Computed values

formula  symmetry  case  method  remark  result  expt.
TaWSe2S2  -  sheet  GGA-PBEsol  doubtful  work function φ 5.5 eV  -
Co₆ZnGeC₂  P4/mmm, #123  -  revPBE  doubtful: it includes the strain energy of another functional's geometry  ΔH_f 0.1 eV/atom  -
PtAu  R-3m  -0.8% biaxial strain in the (0001) plane  GGA-PBEsol  -  near-Fermi-level density of states (DOS, window half-width ≈ 0.2 eV) 0.556 states/eV per atom; avg. Fermi velocity v_F 6.590 10⁵ m/s; energy difference ΔE with respect to the unstrained lattice 2.043 meV per atom; mean in-plane stress (negative in compression) -2.517 GPa  -
AlInO₃  R3c, #161  (0001) in-plane biaxial strain of -0.8%  GGA-PBEsol  -  hole conductivity effective mass (directional harmonic mean) 2.304 m_0; energy difference ΔE with respect to the unstrained lattice 2.088 meV per atom; mean in-plane stress (negative in compression) -3.801 GPa  -
In₃Ga₅N₈  Pm, #6  (001) in-plane biaxial strain of +1%  HSE06@PBE  -  theoretical E_g 1.8 eV  -
4H-ZnS  -  -  GGA-PBEsol  -  lattice parameter a 3.785 angstrom; unit cell dimension c 12.39 angstrom; mass density 4.210 g/cc; mean nearest-neighbour distance 2.319 angstrom; minimum first-shell coordination distance d_min of S 2.318 angstrom; d_max from S to its first coordination shell 2.324 angstrom  a = 3.81, c = 12.46 Å (4H); ZnS (wurtzite, P63mc): density = 4.087 g/cm³ (298 K, artificial, 0.15% Fe total impurity)
Hf3Zr2C2N3  Cm  -1.5% biaxial strain in the (100) plane  PET-OMAD-S (machine-learned potential)  -  energy difference ΔE with respect to the unstrained lattice 8.147 meV per atom; mean in-plane stress (negative in compression) -7.473 GPa  -
Sb₂S₃  -  nanosheet, uniaxial ΔL/L_0 = -2% along the in-plane direction orthogonal to a shortest lattice vector  GGA-PBEsol  -  lattice parameter a 3.809 angstrom; b 10.49 angstrom; mean nearest-neighbour distance 2.512 angstrom; z_max − z_min of the atomic positions 5.088 angstrom; minimum first-shell coordination distance d_min of Sb 2.436 angstrom; d_max from Sb to its first coordination shell 2.894 angstrom  -